Simulation summary

When Nb10Se3O (space group Amm2) is calculated with r²SCAN+D3(BJ) (remark: doubtful: the cell and its end members may not have kept one structure), the ΔE_mix vs. I4/mmm Nb5O2 and I4/mmm Nb5Se2 is 62.62 meV per atom.